CoNiGeSi (Pmn21) | SCAN (remark: doubtful: it includes the strain energy of another functional's geometry) | formation energy -0.39 eV/atom
MnFe2Ni (I4/mmm) | r2SCAN meta-GGA (remark: doubtful: it relaxed to a cell whose proportions differ from the given one's by over 8%) | lowest optical phonon at the zone centre (negative if imaginary) 174.5 cm⁻¹
Ti2RuZn (P4/mmm) | r2SCAN+rVV10 | volume 14.7 Å³/atom
ScY2AlN4 (I-4) | MACE-MPA-0 (machine-learned potential) | shear modulus (Hill average) 28.73 GPa | Young's modulus (Hill average) 79.82 GPa | elastic constant C11 140.1 GPa | elastic constant C12 117.8 GPa | elastic constant C13 108.9 GPa | elastic constant C33 131.3 GPa
NbSe (P63/mmc) | HSE06 hybrid DFT | calculated band gap 0.00 eV
Sr3In2O5Se (P4/mmm) | HSE12s | bulk modulus 91 GPa
GeSi3 (R-3), +0.5% uniaxial strain along [0001] | GGA-PBEsol | density of states within about 0.2 eV of the Fermi level 0.129 states/eV per atom | energy relative to the unstrained cell 0.205 meV/atom | uniaxial stress, positive in tension 0.741 GPa
NaLaAuP (F-43m) | HSE06 hybrid DFT | calculated smallest direct gap 0.985 eV
SrIrFeGe2 (F222) | PBEsol+DMFT | calculated band gap 0.00 eV
TiPdCuAu (I-4m2) | GGA-PBEsol | lowest optical phonon at the zone centre (negative if imaginary) 130.6 cm⁻¹
MgAgAl (Imma) | HSE06 hybrid DFT | calculated band gap 0.00 eV
Sr2Zn2GeSn (P-6m2) | DFT-LDA | density of states within about 0.2 eV of the Fermi level 0.275 states/eV per atom
RbCdYBr6 (P312) | PET-OMAD-S (machine-learned potential) | formation energy -1.66 eV/atom
CdHg3ZnS5 (R3m) | r2SCAN meta-GGA | calculated smallest direct gap 0.320 eV
Ag2InGaSeTe3 (P1), under 4 GPa pressure | GGA-PBEsol (remark: without LO-TO splitting) | highest zone-center phonon 244 cm-1
CoPdNi4 (P2/m) | HSE06 hybrid DFT (remark: doubtful: it relaxed to a cell whose proportions differ from the given one's by over 8%) | calculated band gap 0.00 eV